First-principles data

Within r2SCAN on HSE06 geometries, the vacancy-H pair (V_N–H_i) in β-silicon nitride (space group P63/m) (charge +1, spin 1/2, on the N site with 3 Si at a mean 1.73 Å, about Cs symmetry, nucleus: Si with 3 N at 1.69 to 1.71 Å, 3.1 Å from the atom with the most spin) (remark: this charge is never the stable one; the isotropic part lacks core polarization) is found to have an isotropic hyperfine constant a(²⁹Si) of -234 MHz and a b(²⁹Si) (A∥ = a + 2b) of -19.5 MHz. Within detailed balance with unit sticking on r2SCAN+rVV10//rev-vdW-DF2, adsorbed Ti[CH3CH(CH3)O]4 on the aluminum-terminated (110) surface of Al3Ti (remark: the same calculation in rev-vdW-DF2 missed its lab check on binding energies) is found to have a base-10 logarithm of the desorption rate constant in s⁻¹ at 200 °C of -13.1, a base-10 logarithm of the desorption rate constant in s⁻¹ at 300 °C of -6.7 and a base-10 logarithm of the desorption rate constant in s⁻¹ at 400 °C of -2.3. Within r2SCAN+rVV10, AlCl3 adsorbed on chlorinated α-Al2O3(0001), with 5.1 terminal Cl and 5.1 bridging OH per nm² (coverage 0.73 per nm², intact) is found to have a shortest Al(adsorbate)-Cl(surface) bond length of 2.31 Å, a shortest donor-H-to-acceptor distance in O-H···Cl hydrogen bonds from the surface of 2.16 Å and a maximum change in Al–Cl bond length upon adsorption of 0.064 Å. dissociative electron ionisation of an isolated HfCl3(NiPr2) molecule into HfCl3⁺, neutral NiPr2 and 2 outgoing electrons was studied in PBE0-D3(BJ)//ωB97X-D3(BJ) (remark: not checked against measurements), where its thermochemical reaction threshold ΔE(0 K) equals 11.96 eV. Within r2SCAN + Boltzmann transport, V3B2 (space group P4/mbm) (remark: this method missed its lab check) is found to have a ρph along the a axis at 673 K of 34.5 uOhm cm, a ρph along the c axis at 673 K of 20.0 uOhm cm and an orientationally averaged phonon-limited resistivity at 673 K of 27.8 uOhm cm. Within optB88-vdW//rev-vdW-DF2, the loss of one H atom from adsorbed CH3CCH to the Al/Sc-terminated Al3Sc(111) surface, leaving CH3CC* and H* (remark: the same calculation in rev-vdW-DF2 missed its lab check) is found to have an Ea from the adsorbed reactant of 1.41 eV and an apparent activation energy relative to the gas-phase reactant of -0.83 eV. Within HSE06 on r2SCAN geometries, an In atom (bonded to 5 O at 2.00 to 2.33 Å) in a-InGaZnO4 at a low density of 5.24 g/cm³ (defect-free, quenched sample 1) (remark: such values missed their lab check, which had only other elements; a learned potential made the glass) is found to have a ¹¹⁵In quadrupole coupling C_Q (eQV_zz/h) of 369 MHz. Within detailed balance with unit sticking on RPBE//rev-vdW-DF2, TiCpCl3 adsorbed on N/Ti-terminated TiN(100) (remark: the same calculation in rev-vdW-DF2 missed its lab check on binding energies) is found to have a base-10 logarithm of the desorption rate constant in s⁻¹ at 200 °C of 9.3, a base-10 logarithm of the desorption rate constant in s⁻¹ at 300 °C of 10.6 and a base-10 logarithm of the desorption rate constant in s⁻¹ at 400 °C of 11.5. AlMe2Cl adsorbed on bare anatase TiO2(001) (coverage 0.78 per nm², intact) was studied in ωB97M-V//r2SCAN+rVV10 (remark: not checked against measurements; the real surface's reconstruction is left out; counts from the monomer, though the vapour can be largely dimers; at best metastable, as a reacted form is lower in r2SCAN+rVV10), where its E_ads (negative for stable adsorption) equals -3.11 eV. Within r2SCAN + Boltzmann transport with a constant mean free path, La2BiO2 (space group I4/mmm) (r2SCAN structure) (remark: this method missed its lab check; so anisotropic that a polycrystal's value can lie far from the mean; numerically unsure, as it hardly conducts in one direction) is found to have a low-field ordinary Hall constant at 295 K for a field applied along the a direction (positive if hole-like) of 6.78 ×10⁻¹⁰ m³/C, a low-field ordinary RH (295 K, H ∥ c) of -0.007 ×10⁻¹⁰ m³/C and a directional mean of the ordinary Hall coefficient for ωcτ ≪ 1 at 295 K (RH < 0 for electrons) of 4.52 ×10⁻¹⁰ m³/C. An As substitutional on Cu (As_Cu) in cuprite cuprous oxide was studied in HSE06, where its distance between As and its nearest neighbor O in the -2 charge state equals 1.78 Å and its As off-site displacement, q = -2 equals 0.85 Å. Within DD-r2SCAN, interstitial Au in alpha-quartz SiO2 (space group P3221) (net spin 0 μB at charge +1 and 1 μB at charge 0) (remark: one charge is never the lowest (negative U); such values missed their lab check) is found to have a relaxation energy in charge state +1, from the equilibrium geometry of charge state 0 of 1.78 eV, a Huang–Rhys factor in charge state +1, starting from the geometry of charge state 0 of 85, a 1D effective phonon energy ħΩ, charge +1, +1/0 CCD of 18 meV, a relaxation energy in charge state 0, from the equilibrium geometry of charge state +1 of 2.10 eV, a Huang–Rhys factor in charge state 0, starting from the geometry of charge state +1 of 120 and a 1D effective phonon energy ħΩ, charge 0, +1/0 CCD of 15 meV. Within r2SCAN-D4//ωB97X-D3(BJ), gaseous MoSCl⁻ (quintet, anion of: chlorosulfidomolybdenum) (remark: the singlet is spin-contaminated, so the true gap may differ much) is found to have a quintet-to-singlet electronic energy change of 0.70 eV. A Sn substitutional on Mo (Sn_Mo) in MoSi2 (molybdenum disilicide) (space group I4/mmm) was studied in RPBE on r2SCAN geometries (remark: not checked against measurements; may not be converged with the cell's size), where its E_sol(Sn), μ_Sn = E_bulk(Sn), μ_Mo = E_bulk(Mo) equals 5.89 eV. Cleavage through a sheet of interstitial He in the (111) plane of Cu (copper) (space group Fm-3m) (4.52 He per nm² or 1 per 4 primitive cells of the plane, neutral cell, cut between atomic planes 2.06 Å apart) was studied in r2SCAN (remark: not checked against measurements; the guests' form in the crystal is probably only metastable), where its W_sep(with He) − W_sep(pure) per He atom for rigid cleavage equals -2.35 eV, its σ_max of the rigid traction–separation curve equals 8.49 GPa and its peak traction change Δσ_max/σ_max,0 relative to the pure crystal equals -61.9 %. Within r2SCAN+rVV10//rev-vdW-DF2, the splitting of surface-bound C2H2 into 2 surface-bound CH fragments on rhodium(111) with a pre-existing oxygen coverage of 11.9 atoms per nm² (1.01 nm² cell) (remark: not checked against measurements; the layer rearranges into a higher form than its reference, and a lower one may exist; the slab's lower magnetic state isn't used) is found to have an energy of reaction with all species adsorbed separately of 0.16 eV.